First-principles data

At the HSE06 on r2SCAN+rVV10 geometries level, an unsupported 8-cation-layer HfO₂ (110) slab cleaved from the tetragonal P42/nmc phase (Miller indices referred to a 3.6 × 3.6 × 5.2 Å cell, 2 H₂O adsorbed per 26 Å² surface cell on each side) (remark: not checked against measurements; it may have no barrier to the lower form; only metastable) shows an energy relative to the bulk monoclinic (P21/c) phase and free H2O at 0 K of 126.1 meV per cation.
According to r2SCAN on r2SCAN+rVV10 geometries, a free-standing (110) film of 8 cation layers cut from monoclinic (P21/c) ZrO2 (with 4 H2O taken up on each face per 39 Å² cell) (remark: not checked against measurements) has an energy relative to the bulk monoclinic (P21/c) phase and free H2O at 0 K of -187.2 meV per cation.
At the one-shot HSE06 on r2SCAN+rVV10 orbitals and geometries level, an unsupported 8-cation-layer Hf₀.₅Zr₀.₅O₂ (111) slab cleaved from the monoclinic P21/c phase (alternating Hf/Zr layers, coverage of 4 H₂O per 49 Å² surface cell on each side) (remark: not checked against measurements) shows an energy relative to the bulk monoclinic (P21/c) phase and free H2O at 0 K of -13.1 meV per cation.